First-principles data

Compound; Space group; Case; Functional; Remark; Result
monoclinic BaBiO3; C2/m; +3% uniaxial strain along [001], other dimensions held; PET-OMat-S (machine-learned potential); -; "strain-induced change in total energy 8.736 meV per atom; tension-positive uniaxial stress 5.340 GPa"
BAl4P4As; I-4; -; HSE; -; CBM effective mass 0.31 m0
Li8ZrSnO8; Amm2; -; GGA-PBEsol; -; CBM effective mass 0.68 m0
TiFeAl; I4mm; -; SevenNet-l3i5 (machine-learned potential); doubtful: it relaxed to a cell whose proportions differ from the given one's by over 8%; formation energy from the elements -0.50 eV/atom